Simulation summary

cyclo[CCHCHCHCH]* → cyclo[CCCHCHCH]* + H* on Al/Co-terminated CoAl(110) by harmonic transition-state theory on optB88-vdW//rev-vdW-DF2 (remark: the same calculation in rev-vdW-DF2 missed its lab check on barriers) => log10 of the forward rate constant in s⁻¹ (200 °C) 9.5, log10 of the forward rate constant in s⁻¹ (300 °C) 10.2, log10 of the forward rate constant in s⁻¹ (400 °C) 10.7, log10 of the backward rate constant in s⁻¹ (300 °C, per site at unit coverages) 5.0
the reaction Rh(CH2CHCH2)2* + H* → Rh(CH2CHCH2)* + CH3CHCH2* on Rh(211) by harmonic transition-state theory on RPBE//rev-vdW-DF2 (remark: the saddle is only one stage's, and another may be higher; DFT didn't follow the whole path; an earlier saddle may be higher) => log10 of the forward rate constant in s⁻¹ (200 °C, per site at unit coverages) 5.7, log10 of the forward rate constant in s⁻¹ (300 °C, per site at unit coverages) 7.0, log10 of the forward rate constant in s⁻¹ (400 °C, per site at unit coverages) 8.0, log10 of the backward rate constant in s⁻¹ (300 °C, per site at unit coverages) 4.0
CHCHCH* fragmentation step giving C2H2* + CH* on a RhAl(110) slab with an Al/Rh mixed termination by harmonic transition-state theory on RPBE//rev-vdW-DF2 (remark: the saddle has no imaginary mode on a rigid slab; the barrier may be too low, as DFT didn't follow the whole path) => log10 of the forward rate constant in s⁻¹ (200 °C) 0.2, log10 of the forward rate constant in s⁻¹ (300 °C) 2.5, log10 of the forward rate constant in s⁻¹ (400 °C) 4.1, log10 of the backward rate constant in s⁻¹ (300 °C, per site at unit coverages) 3.4
fragmentation of surface-bound MoO(NH3)Cl into surface-bound MoOCl and NH3 on the (001) face of beta-Mo2N terminated by molybdenum and nitrogen by harmonic transition-state theory on RPBE//rev-vdW-DF2 => log10 of the forward rate constant in s⁻¹ (200 °C) 6.9, log10 of the forward rate constant in s⁻¹ (300 °C) 8.0, log10 of the forward rate constant in s⁻¹ (400 °C) 8.7